First-principles data

The etch step (*N)3Si(NH2) + HF(g) → (*N)3SiF + NH3(g) (HF replacing NH2) on amorphous Si3N4 with 4.3 NH2 and 4.3 NH per nm² (at the Si that starts bonded to N at 1.72, N at 1.75, N at 1.77 and N at 1.77 Å, whose 1.72 Å bond breaks, 1.16 nm² cell) was studied in r²SCAN+rVV10 (remark: its edge-sharing tetrahedra may be unusually reactive; one patch of a glass that a learned potential made; one site of one small amorphous model; the surface is metastable, as it has a lower form), where its zero-point correction to the reaction energy (from the separated reactants to the separated products) equals 0.04 eV.

Within r²SCAN+rVV10, the etch step *NbCl4 + *Cl → NbCl5(g) (the Nb is an adatom, and takes Cl from the terrace) on Nb(110) with 3.3 Cl per nm² on its terrace (1.23 nm² cell) is found to have a zero-point correction to the reaction energy (to the separated products) of -0.02 eV.

Within r²SCAN+rVV10, the reaction O-H* + O-Hf(C5H5)(NMe2)2* → (O)2Hf(C5H5)(NMe2)* + HNMe2 (later ligand exchange; following O-H* + HfCp(NMe2)3 → O-Hf(C5H5)(NMe2)2* + HNMe2; the grafted Hf is bonded to one O and one OH of the surface) on amorphous HfO2 with a surface OH concentration of 6.7 per nm² (periodic surface cell, 1.19 nm²) (remark: one patch of a glass that a learned potential made) is found to have a zero-point correction to the reaction energy (to the separated products) of 0.00 eV.

The reaction O-H* + Hf(NMe2)4 → O-Hf(NMe2)3* + HNMe2 (first ligand exchange) on Si0.5Ge0.5(100), with OH on each dimer's Si and H on its Ge, on alternate sides of the row (1.22 nm² cell) was studied in r²SCAN+rVV10 (remark: one random arrangement of the alloy), where its zero-point correction to the reaction energy (from the separated reactants to the separated products) equals 0.04 eV.

The etch step (*Si)2(*SiBr)SiBr → (*Si)2SiBr2 + *Si (Br moving from its neighbour; once the site has reacted with 1 Br2) on clean Si(100)-p(2×2) with buckled dimers (1.18 nm^2 surface supercell) was studied in r²SCAN+rVV10 (remark: other bonds change too; the product isn't quite the equation's), where its zero-point correction to the reaction energy equals -0.02 eV.

Within r²SCAN+rVV10, the etch step (*O)3Ti(OH) + HF(g) + H2O(g) → (*O)3TiF + H2O(g) + H2O(g) (HF replacing OH, with H2O as the proton's relay; Ti in place of the reacting Si atom) on α-cristobalite SiO2(101) with 4.9 single silanols per nm² (1.63 nm² cell) is found to have a zero-point correction to the reaction energy (from the separated reactants to the separated products) of 0.02 eV.

The ligand transfer F* + Sn(acac)2 → acac* + SnF(acac), which hands acac to the added Al atom (originally bonded to 5 F) on α-AlF3(01-12) with an added AlF3 monomer (1.92 nm^2 surface supercell) was studied in r²SCAN+rVV10 (remark: the product has a lower form), where its zero-point correction to the reaction energy (from the separated reactants to the separated products) equals 0.01 eV.

Within r²SCAN+rVV10, the reaction Cl* + H* → HCl(g) (recombinative desorption) at an atom of a step's edge and a top atom bonded to it (C-Cl and Si-H) on otherwise H-covered 4H-SiC(0001) with bilayer steps (2.62 nm² cell) (remark: other bonds change too; the surface rearranged as it relaxed) is found to have a zero-point correction to the reaction energy (to the separated products) of -0.10 eV.

The etch step *RuO3 + *F → RuO3F(g) (the Ru is an adatom, and takes F from the terrace) on F-covered Ru(0001) (4.0 F atoms per nm² on the terrace) (1.01 nm^2 surface supercell) was studied in r²SCAN+rVV10 (remark: other bonds change too; the open-shell product is less sure), where its zero-point correction to the reaction energy (to the separated products) equals -0.03 eV.

The reaction MoF6 → MoF5* + F* (dissociative adsorption) on bare (0001) surface of α-Al2O3 (periodic surface cell, 1.37 nm²) was studied in r²SCAN+rVV10 (remark: other bonds change too), where its zero-point correction to the reaction energy (from the separated reactants to the product) equals 0.03 eV.

The reaction SnCl4(g) → SnCl3* + Cl* (dissociative adsorption; the two halves go to neighbouring atoms of two dimers in one row) at whichever two nearby dimer atoms give the lowest path (bare Ge and bare Ge) on clean Ge(001)-(2×1) (periodic surface cell, 2.56 nm²) was studied in r²SCAN+rVV10, where its zero-point correction to the reaction energy (from the separated reactants to the product) equals 0.02 eV.

Within r²SCAN+rVV10, the etch step *CuBr + *Br → CuBr2(g) (the Cu is an adatom, and takes Br from the terrace) on Br-covered Cu(111) (4.6 Br atoms per nm² on the terrace) (0.88 nm^2 surface supercell) (remark: the open-shell product is less sure) is found to have a zero-point correction to the reaction energy (to the separated products) of -0.02 eV.

Within r²SCAN+rVV10, the reaction P-O + NH3 → P-NH2 + H-O of one molecule with one P-O bond in amorphous phosphosilicate with a 1:8 phosphorus-to-silicon atom ratio (represented by Si32P4O74) (attack on P in one PO4 unit, breaking a representative 1.56 Å bond to the O that bridges 1 P and 1 Si at 143°) (remark: the glass is a bond-switching model) is found to have a zero-point correction to the reaction energy (from the free gas and the empty glass) of 0.08 eV.

The ligand transfer F* + Al(CH3)3 → CH3* + AlF(CH3)2, which hands CH3 to a top Ga atom (originally bonded to 3 F and 2 O; already with 2 CH3 in place of as many F; already 2.8 Å from its original site) on fluorine-passivated β-Ga2O3(010) with 11.6 fluorine atoms per nm² (1.37 nm^2 surface supercell) was studied in r²SCAN+rVV10 (remark: a surface atom is also pulled from its site; other bonds change too; the surface is metastable, as it has a lower form), where its zero-point correction to the reaction energy (from the separated reactants to the separated products) equals 0.04 eV.

Within r²SCAN+rVV10, the etch step *WCl + *Cl → WCl2(g) (the W is an adatom, and takes Cl from the terrace) on W(110) with 3.5 Cl per nm² on its terrace (1.13 nm² cell) (remark: the open-shell product is less sure) is found to have a zero-point correction to the reaction energy (to the separated products) of -0.04 eV.

The reaction Si2H6 → SiH3* + SiH3* (dissociative adsorption) on bare Ir(111) (1.02 nm² cell) was studied in r²SCAN+rVV10 (remark: other bonds change too), where its zero-point correction to the reaction energy (from the separated reactants to the product) equals -0.04 eV.

Within r²SCAN+rVV10, the reaction Si-O + H2 → Si-H + H-O of one molecule with one Si-O bond in a-Si2N2O (single typical site: bond length 1.6 Å, Si under attack with 3 O and 1 N neighbors, departing O with 2 Si neighbors and a bond angle of 145°) (remark: a learned potential made the glass; the attacked bond doesn't fully break) is found to have a zero-point correction to the reaction energy (from the free gas and the empty glass) of 0.28 eV.

Within r²SCAN+rVV10, the reaction Si-O + H2O → Si-OH + H-O of one molecule with one Si-O bond in a-CaMgSi2O6 (at a representative 1.59 Å Si–O bond, with the attacked Si coordinated by 4 O, and the leaving O by 1 Si and 2 Ca at 129° and 130° to that bond) (remark: a learned potential made the glass; other bonds change too; the attacked bond doesn't fully break) is found to have a zero-point correction to the reaction energy (from the free gas and the empty glass) of 0.15 eV.